Calculated properties

Crystal	Symmetry	System	Theory	Remark	Result
CdMnSb<sub>2</sub>S<sub>2</sub>	Pm, #6	-	PBEsol	doubtful	V/N 21.6 Å³ per atom
beta-Zr<sub>2</sub>N<sub>2</sub>S	-	+3% uniaxial strain along [1-100]	PBEsol	-	harmonic average of the effective mass of holes over crystal directions 0.462 m0
TiTaSiGe	Pmn21	-	LDA (VWN)	-	electronic density of states near the Fermi level (within about 0.2 eV) 0.636 states/eV per atom
Al<sub>6</sub>WTi	C2/m, #12	-	PET-OMat-S (machine-learned potential)	-	lowest Γ-point phonon frequency excluding acoustic modes (imaginary reported as negative) 147.9 cm^-1
ordered ZnS<sub>0.5</sub>Se<sub>0.5</sub>	Cm, #8	-	HSE06@PBE	-	computed energy gap 2.77 eV
BiGaTlI	P6<sub>3</sub>mc, #186	-	rSCAN	doubtful: it includes the strain energy of another functional's geometry	formation energy from the elements -0.05 eV per atom
GePbCSn	P3m1, #156	-1.5% biaxial strain in the (0001) plane	PBE	doubtful	electronic density of states near the Fermi level (within about 0.2 eV) 0.271 states/eV per atom; mean Fermi speed 4.031 10⁵ m/s
GeV<sub>4</sub>C<sub>4</sub>Sn	P3m1, #156	-	MACE-MPA-0 (machine-learned potential)	-	lowest Γ-point phonon frequency excluding acoustic modes (imaginary reported as negative) 51.97 cm^-1